Calculated properties

DFT (LDA) gives an α-In2Se3-type Al2SeTe2 monolayer ordered Se-Al-Te-Al-Te upward (the polar form is the one with its fourfold metal below, in a form with sixfold metals and the middle anion centred (AbCaB), on the polar form's lattice) (remark: not checked against measurements; rough, as the gap is nearly or fully closed; the gap closes away from the polar form, so it's sensitive to the k-mesh) an energy relative to the polar form of 49.50 meV per 5-atom cell. DD-PBE0 gives one added water molecule (whole or as two hydroxyls) in amorphous In-Ga-Zn oxide (In:Ga:Zn = 1:4:1) (mean over sites beside voids, Fermi level at the conduction band minimum, against water vapour) (remark: a learned potential made the glass; not checked against measurements, and a related check on crystals missed; without dispersion) a defect formation energy in charge state 0, two-hydroxyl configuration of -0.51 eV and an E_form, q = 0, whole-molecule configuration of -0.20 eV. HSE06 on r2SCAN geometries predicts that the metal with the most spin at an O vacancy (charge +1) in a-Ga-Zn-O (cation ratio Ga:Zn = 2:1) (remark: not checked against measurements; a learned potential made the glass; this method's Ga and In couplings were 30 to 70% too small in two measured radicals; the isotropic part lacks core polarization; such forms are almost never the stable ones; some sites may ionize in a larger cell) has an A_iso(⁶⁹Ga), averaged over 31 sites where that is Ga of 2102 MHz, a minimum ⁶⁹Ga A_iso over 31 sites where that is Ga of 967 MHz, a maximum ⁶⁹Ga A_iso over 31 sites where that is Ga of 3450 MHz, a 1σ scatter of the gallium-69 isotropic hyperfine interaction over 31 sites where that metal is Ga of 755 MHz, an isotropic ⁶⁹Ga hyperfine coupling (mean over the 26 sites where it's bonded to 3 O) of 2135 MHz and an isotropic ⁶⁹Ga hyperfine coupling (mean over the 5 sites where it's bonded to 4 O) of 1930 MHz. DFT-HSE06 gives the V_O-Ti_Zr complex in m-ZrO2 (charge -1, spin 1/2, on the O site with 3 Zr at a mean 2.09 Å, about C1 symmetry, nucleus: Zr with 6 O at 2.04 to 2.29 Å, 3.36 Å from the atom with the most spin) (remark: not checked against measurements; the sign means little, as η is near 1) a ⁹¹Zr quadrupole coupling constant CQ of 31.5 MHz and an EFG asymmetry parameter η of 0.96.